First-principles data

| Compound | Symmetry | Case | Functional | Remark | Result |
|---|---|---|---|---|---|
| hexagonal ScTi6Sn6 | P6/mmm, hexagonal | - | DFT (PBEsol) | - | electronic density of states near the Fermi level (within about 0.4 eV) 0.996 states/eV per atom |
| Ti3C2Si | P63/mmc | -1.6% biaxial strain in the (0001) plane | r2SCAN meta-GGA | - | electronic density of states near the Fermi level (within about 0.4 eV) 0.304 states/eV per atom |
| Sc2AlB3N6 | P3m1 | - | rev-vdW-DF2 | - | electronic density of states near the Fermi level (within about 0.4 eV) 0.366 states/eV per atom |
| orthorhombic Hf2Ag | Fmmm, orthorhombic | - | DFT-LDA | - | electronic density of states near the Fermi level (within about 0.4 eV) 0.511 states/eV per atom |
| TiRu3O8 | P2/m | -2% biaxial strain in the (001) plane | DFT (PBE) | - | electronic density of states near the Fermi level (within about 0.4 eV) 0.622 states/eV per atom |
| trigonal HfMo2ReS8 | P3m1, trigonal | - | r2SCAN meta-GGA | - | electronic density of states near the Fermi level (within about 0.4 eV) 0.219 states/eV per atom; spin polarization ratio near the Fermi energy 33.86 %; max. atomic spin moment ms 0.647 μ_B |
| trigonal HfZrVN3 | P3m1, trigonal | - | DFT-LDA | doubtful | electronic density of states near the Fermi level (within about 0.4 eV) 0.510 states/eV per atom |
| TaAl2 | I41/amd | at 4 GPa | DFT (PBE) | - | electronic density of states near the Fermi level (within about 0.4 eV) 0.427 states/eV per atom |
| KYAg10 | P6/mmm | -0.8% uniaxial strain along [1-100] | vdW-DF | - | electronic density of states near the Fermi level (within about 0.4 eV) 0.410 states/eV per atom |
| Nb8Ni2SnSi | P422 | - | vdW-DF | - | electronic density of states near the Fermi level (within about 0.4 eV) 0.874 states/eV per atom |
| trigonal WSiC2 | P3m1, trigonal | P3m1 ordering, 38% unlike pairs | DFT (PBE) | - | electronic density of states near the Fermi level (within about 0.4 eV) 0.362 states/eV per atom |
| TaFe2 | P63/mmc | - | DFT (PBEsol) | - | electronic density of states near the Fermi level (within about 0.4 eV) 1.290 states/eV per atom; spin polarization ratio near the Fermi energy -10.39 %; max. atomic spin moment ms 1.406 μ_B |
| hexagonal HfW3C2 | P63/mmc, hexagonal | biaxial ε∥ = +1%, (0001) plane | vdW-DF-cx | - | electronic density of states near the Fermi level (within about 0.4 eV) 0.751 states/eV per atom; strain-induced change in total energy 3.739 meV atom⁻¹; average in-plane stress (tensile positive) 3.893 GPa |
| monoclinic WMo5N6 | C2/m, monoclinic | - | r2SCAN meta-GGA | - | electronic density of states near the Fermi level (within about 0.4 eV) 0.454 states/eV per atom |
| hexagonal Ti3V2Ge3 | P63/mcm, hexagonal | uniaxially strained by +0.8% along [0001] | r2SCAN meta-GGA | - | electronic density of states near the Fermi level (within about 0.4 eV) 0.678 states/eV per atom; strain-induced change in total energy 0.944 meV atom⁻¹; σ (uniaxial, tension positive) 2.663 GPa |
| Hf6AlSiC4 | P-6m2 | - | DFT (PBEsol) | - | electronic density of states near the Fermi level (within about 0.4 eV) 0.257 states/eV per atom |
| cubic Fe4C | Pm-3m, cubic | ferromagnetic | DFT-LDA | doubtful | electronic density of states near the Fermi level (within about 0.4 eV) 1.044 states/eV per atom; spin polarization ratio near the Fermi energy -26.24 % |
| trigonal Al3B5As8 | P3m1, trigonal | - | PBE+D3(BJ) | - | electronic density of states near the Fermi level (within about 0.4 eV) 0.327 states/eV per atom |
| trigonal Ti3Nb3Al2C4 | P-3m1, trigonal | biaxially strained by +3% in the (0001) plane, cell otherwise fixed | DFT (PBE) | - | electronic density of states near the Fermi level (within about 0.4 eV) 0.334 states/eV per atom |
| cubic ZnMn2Se4 | Fd-3m, cubic | - | DFT (PBE) | - | electronic density of states near the Fermi level (within about 0.4 eV) 0.413 states/eV per atom; spin polarization ratio near the Fermi energy 61.85 %; max. atomic spin moment ms 4.090 μ_B |
| cubic cobalt chromite (CoCr2O4) | Fd-3m, cubic | - | DFT-LDA | doubtful: a missing or small moment may come from starting with too little spin, or none | electronic density of states near the Fermi level (within about 0.4 eV) 1.124 states/eV per atom |
| hexagonal TaNbN2 | P-6m2, hexagonal | P-6m2 ordering, 25% unlike pairs | DFT (PBE) | - | electronic density of states near the Fermi level (within about 0.4 eV) 0.186 states/eV per atom |
| fcc titanium | - | - | RPBE | - | electronic density of states near the Fermi level (within about 0.4 eV) 1.679 states/eV per atom |
| orthorhombic palladium disulfide (PdS2) | Pbca, orthorhombic | - | optB88-vdW | - | electronic density of states near the Fermi level (within about 0.4 eV) 0.208 states/eV per atom |
| trigonal HfZr2N3 | P-3m1, trigonal | - | revTPSS | - | electronic density of states near the Fermi level (within about 0.4 eV) 0.322 states/eV per atom |
| monoclinic Ti5SnN6 | C2/m, monoclinic | - | r2SCAN meta-GGA | - | electronic density of states near the Fermi level (within about 0.4 eV) 0.453 states/eV per atom |
| orthorhombic NbRu2IrO8 | Cmm2, orthorhombic | uniaxial [001] strain of +2%, laterally clamped | DFT (PBE) | - | electronic density of states near the Fermi level (within about 0.4 eV) 0.477 states/eV per atom |
| WTiNb2O8 | Pm | +1% uniaxial strain along [001] | WC | - | electronic density of states near the Fermi level (within about 0.4 eV) 0.468 states/eV per atom |
| orthorhombic AgCu3O8 | Amm2, orthorhombic | - | PBE+D3(BJ) | - | electronic density of states near the Fermi level (within about 0.4 eV) 0.614 states/eV per atom |
| orthorhombic Sn2WMoSe8 | Imm2, orthorhombic | - | rev-vdW-DF2 | - | electronic density of states near the Fermi level (within about 0.4 eV) 0.325 states/eV per atom |
| trigonal WMoAl10 | P312, trigonal | - | r2SCAN meta-GGA | - | electronic density of states near the Fermi level (within about 0.4 eV) 0.177 states/eV per atom |
| monoclinic Ta4WTi2C7 | Cm, monoclinic | biaxial ε∥ = -2.4%, (001) plane | LAK | doubtful: the average over energy may be far from the value at the Fermi level itself, and can even change the other way | electronic density of states near the Fermi level (within about 0.4 eV) 0.288 states/eV per atom |